{"formula": "TiCo2In", "sg": "Fm-3m", "xc": "PBEsol", "density of electronic states g(E) within roughly 0.2 eV on either side of the Fermi level [states/eV per atom]": 0.462, "average vF [10⁵ m/s]": 3.111, "spin polarization P close to the Fermi level [%]": 69.07, "maximum local spin moment [μ_B]": 0.638}
{"formula": "Hf2TiS6", "sg": "P-3m1", "case": "+2% biaxial strain in the (0001) plane, other dimensions held", "xc": "r²SCAN+D3(BJ)", "remark": "without LO-TO splitting", "highest phonon wavenumber at q = 0 (without LO–TO splitting) [cm⁻¹]": 336}